First-principles data

formula, space group, method, formation energy [eV per atom]
Ag2ZnGeTe3Se, Cm, r²SCAN+rVV10, -0.19
rhombohedral AlZnPSe, R3m, r²SCAN+rVV10, -0.77
orthorhombic MgCd3Te4 (magnesium cadmium telluride), Amm2, r²SCAN+rVV10, -0.64
monoclinic Ag3MgF6 (silver magnesium fluoride), P21/c, DFT (r2SCAN), -1.99
rhombohedral Ag3SF, R3, DFT (r2SCAN), -0.53
cubic HgBe26Se27 (mercury beryllium selenide), F-43m, DFT (r2SCAN), -0.90
Cu2Te2Se, P-1, DFT (r2SCAN), -0.01
triclinic Sr7Cu16VO24 (strontium copper vanadium oxide), P1, r²SCAN+U, -1.52